Within r2SCAN+rVV10, SnCa5Sb2 [I4/mcm] is found to have a total magnetic moment per atom of 0.12 μ_B/atom.